First-principles data

| formula | space group | system | method | remark | result |
|---|---|---|---|---|---|
| Fe2Sn13 | #2 | (001) slab, 15.7 Å thick | HSE06 | doubtful: it includes the strain energy of another functional's geometry | surface energy γ 0.61 J/m^2 |
| Pt3Al | Pm-3m | Si substituting for Pt, 4.17% Si | r2SCAN | - | DOS within ~0.4 eV of EF 0.393 states/eV per atom |
| Sc2InAlN4 | P4/mmm | - | HSE06 | - | calculated minimum direct energy gap 1.994 eV |
| BaBi2O4 | #166 | 2D sheet, layer count 1 | SevenNet-0+D3(BJ) (machine-learned potential) | - | enthalpy of formation -1.69 eV per atom |
| barium titanium selenide | #156 | - | PET-OMat-S (machine-learned potential) | - | enthalpy of formation -1.19 eV per atom |
| Zr7SnNb2C4N6 | #8 | two solute atoms far from each other | PBEsol | - | unit-cell parameter a 11.21 Å; b 6.476 Å; cell length c 13.73 Å; shortest Sn–Sn distance 5.388 Å |
| CoNi2Cu | #123 | (110) slab, 3.5 Å thick | LDA | doubtful: it includes the strain energy of another functional's geometry | surface energy γ 3.13 J/m^2 |
| CaMgCu | #189 | (10-10) slab, 19.5 Å thick | r2SCAN+D3(BJ)-ATM | - | surface energy γ 0.97 J/m^2 |